DFT results

r2SCAN+SOC run on Pd2Ag5 (C2/c, monoclinic), (001) face, 7.3 Å film finished: work function = 4.34 eV
PET-OMAD-S (machine-learned potential) run on NbGe (P213), (001) surface, 15.3 Å film finished: surface energy = 1.92 J/m²
HSE run on Ga7As5Sb2 (P1, triclinic) finished: calculated widest gap near the Fermi level = 0.858 eV, calculated gap between filled and empty levels = 0.858 eV
SOGGA run on Fe9PtNi2 (P4/mmm, tetragonal), Ag_Fe (next to 8 Fe), 1 in 18 finished: density of states within about 0.4 eV of the Fermi level = 1.231 states/eV per atom, spin polarisation near the Fermi level = -28.16 %, largest spin moment on one atom = 2.599 μB
r²SCAN run on Ag7Al3 (P1), neutral Ag vacancy (site 5 of 7), 30-atom cell finished: mean outward shift of the defect site's first shell of neighbours = -0.053 Å, largest shift of a host atom = 0.192 Å
r²SCAN run on YBiO4 (P2/c) finished: volume = 13.1 Å³ per atom
r2SCAN+SOC run on Ir2CoGa4 (R-3m, rhombohedral), Ru_Ir, 1 in 8 finished: substitution energy = 0.67 eV
GGA-PBEsol run on TaRh (Pmma, orthorhombic), Ti_Ta (site 1 of 2), 1 in 12 finished: density of states within about 0.4 eV of the Fermi level = 0.847 states/eV per atom
GGA-PBEsol run on CoCuAl2 (Fm-3m, cubic), neutral Al_Cu, 32-atom cell, from the pure elements (remark: doubtful) finished: formation energy = 0.67 eV
MACE-MPA-0 (machine-learned potential) run on IrRh2Co3Ni2 (C2/m) finished: volume = 12.5 Å³ per atom
GGA-PBEsol run on CrPt6Ga (P4/mmm), Sn substituting for Ga, 1 in 4 finished: density of states within about 0.4 eV of the Fermi level = 0.916 states/eV per atom, spin polarisation near the Fermi level = 45.95 %, net spin moment of the cell = 10.01 μB, largest spin moment on one atom = 2.604 μB
HSE run on Pd2Au6Al (C2/m), (110) surface, 5.8 Å film finished: calculated band gap = 0.00 eV
WC run on TiS (P63/mmc), Ce substituting for Ti, 1 in 18 finished: density of states within about 0.4 eV of the Fermi level = 0.753 states/eV per atom
HSE run on La3RhAl3Sn2 (P31m, trigonal) finished: density of states within about 0.4 eV of the Fermi level = 0.317 states/eV per atom
HSE03 run on Ni2Si (Pmmn, orthorhombic), neutral Si_Ni (13-fold site), 36-atom cell finished: density of states within about 0.4 eV of the Fermi level = 0.242 states/eV per atom
r²SCAN run on Cd4AsSe2I (I-42m), Cl substituting for Se, 1 in 8 finished: lattice constant a = 6.324 Å, lattice constant c = 12.63 Å, mean distance from the doped site to its 4 nearest neighbours = 2.847 Å, change in volume per atom = 1.429 %
HISS run on Hg2Zn2S3Te (P3m1, trigonal), (11-20) face, 8.1 Å film finished: ionization potential = 6.01 eV
r²SCAN run on FeAuZn (P4/nmm), (101) surface, 11.3 Å film finished: mean distance to the nearest neighbour = 2.541 Å, distance between the film's outermost nuclei = 10.88 Å, shortest distance between two atoms = 2.370 Å
r²SCAN run on hexagonal WSi2 (P6222), Mo substituting for Si, 1 in 18 finished: lattice constant a = 4.628 Å, lattice constant c = 6.595 Å, mean distance from the doped site to its 10 nearest neighbours = 2.654 Å, change in volume per atom = 1.948 %
ωB97X run on HgZnSe2 (P3m1, trigonal) finished: calculated widest gap near the Fermi level = 4.896 eV, calculated gap between filled and empty levels = 4.896 eV
PBEsol+DMFT run on Mn3Si4 (I4/mmm, tetragonal) finished: calculated band gap = 0.00 eV
GFN1-xTB (tight binding) run on Ge3Si2C (P3m1, trigonal), neutral C_Ge (next to 3 Ge and 1 Si), 24-atom cell finished: density of states within about 0.4 eV of the Fermi level = 0.120 states/eV per atom
r2SCAN+D3(BJ) run on HfPt2S6 (R-3) finished: formation energy = -0.90 eV per atom
optB88-vdW run on PtPdNi2, (11-20) thin film, about 8 Å thick, with Zn for the outermost Pd finished: net magnetic moment = 0.45 μB per atom
r²SCAN run on BaPbHf2O6 (Imm2, orthorhombic) finished: calculated widest gap near the Fermi level = 4.137 eV, calculated gap between filled and empty levels = 4.137 eV
HSE run on Ca8Pt5Au (I-4, tetragonal), Sr_Ca (3-fold site), 1 in 16 finished: density of states within about 0.4 eV of the Fermi level = 0.342 states/eV per atom
GGA-PBEsol run on Zr2NbBi (P4/mmm, tetragonal) finished: bulk modulus = 120 GPa
WC run on ScZrRu2 (Fm-3m, cubic), (110) face, 9.0 Å film finished: calculated band gap = 0.00 eV
BEEF-vdW run on Ni7Al (Fm-3m, cubic), Zn_Al, 1 in 4 finished: substitution energy = 1.10 eV
r²SCAN run on HfPtPd2 (Cmcm, orthorhombic), neutral V_Pd, 32-atom cell finished: density of states within about 0.4 eV of the Fermi level = 0.291 states/eV per atom
r²SCAN run on Ti4RhPd (P4/mmm, tetragonal) finished: lattice constant a = 3.064 Å, lattice constant c = 9.953 Å, density = 7.124 g/cm³, mean distance to the nearest neighbour = 2.706 Å, shortest distance between two atoms = 2.683 Å
HSE run on CsPbI3 (Cmcm, orthorhombic), (110) face, 9.0 Å film finished: calculated smallest direct gap = 3.254 eV